Calculated properties

r2SCAN+U run on SrLaCrSnO6 (Pc) finished: mean Sr Bader volume = 15.5 Å^3, mean La Bader volume = 17.7 Å^3, mean Cr Bader volume = 7.6 Å^3, mean Sn Bader volume = 9.4 Å^3, mean O Bader volume = 12.6 Å^3
DFT-r2SCAN run on AgInS2 (R3m) finished: mean Ag Bader volume = 22.7 Å^3, mean In Bader volume = 14.9 Å^3, mean S Bader volume = 25.1 Å^3
DFT-r2SCAN run on Ge4Ir6La (P-6m2) finished: mean La Bader volume = 19.0 Å^3, mean Ir Bader volume = 18.1 Å^3, mean Ge Bader volume = 12.1 Å^3
DFT-r2SCAN run on Gd4GeO8 (Pnma) finished: mean Gd Bader volume = 14.8 Å^3, mean Ge Bader volume = 8.3 Å^3, mean O Bader volume = 14.5 Å^3
DFT-r2SCAN run on LuAsP4 (P21/m) finished: mean Lu Bader volume = 15.4 Å^3, mean As Bader volume = 24.4 Å^3, mean P Bader volume = 20.5 Å^3
DFT-r2SCAN run on Mg2PtZn6 (P-3m1) finished: mean Mg Bader volume = 6.6 Å^3, mean Pt Bader volume = 30.1 Å^3, mean Zn Bader volume = 17.0 Å^3
DFT-r2SCAN run on BiC2InY4 (P-6m2) finished: mean Y Bader volume = 16.0 Å^3, mean In Bader volume = 39.3 Å^3, mean C Bader volume = 20.8 Å^3, mean Bi Bader volume = 38.1 Å^3
r2SCAN+rVV10 run on C26H22O10 (P-1) finished: mean C Bader volume = 9.6 Å^3, mean H Bader volume = 5.4 Å^3, mean O Bader volume = 17.0 Å^3
r2SCAN+rVV10 run on C10H8O4 (P-1) finished: mean C Bader volume = 8.8 Å^3, mean H Bader volume = 5.1 Å^3, mean O Bader volume = 15.6 Å^3
DFT-r2SCAN run on NiPdZr2 (Amm2) finished: mean Zr Bader volume = 14.7 Å^3, mean Ni Bader volume = 19.4 Å^3, mean Pd Bader volume = 22.7 Å^3
DFT-r2SCAN run on AlPtRuSc (Pmmm) finished: mean Sc Bader volume = 9.1 Å^3, mean Ru Bader volume = 21.0 Å^3, mean Pt Bader volume = 23.8 Å^3, mean Al Bader volume = 6.7 Å^3
r2SCAN+rVV10 run on CsRbSe2SiTe (C2/m) finished: mean Cs Bader volume = 40.2 Å^3, mean Rb Bader volume = 30.1 Å^3, mean Si Bader volume = 11.1 Å^3, mean Te Bader volume = 54.2 Å^3, mean Se Bader volume = 42.3 Å^3
r2SCAN+rVV10 run on Cs6ScS4 (P63mc) finished: mean Cs Bader volume = 42.2 Å^3, mean Sc Bader volume = 11.6 Å^3, mean S Bader volume = 39.5 Å^3
r2SCAN+rVV10 run on Cl5KNOOs (P21/m) finished: mean K Bader volume = 21.1 Å^3, mean Os Bader volume = 12.9 Å^3, mean O Bader volume = 16.6 Å^3, mean N Bader volume = 10.9 Å^3, mean Cl Bader volume = 29.3 Å^3
DFT-r2SCAN run on Cu2GaInS4 (I-4) finished: mean Cu Bader volume = 14.1 Å^3, mean In Bader volume = 18.4 Å^3, mean Ga Bader volume = 12.7 Å^3, mean S Bader volume = 25.0 Å^3
DFT-r2SCAN run on La3MnSi2 (Pnma) finished: mean La Bader volume = 26.3 Å^3, mean Mn Bader volume = 19.5 Å^3, mean Si Bader volume = 32.1 Å^3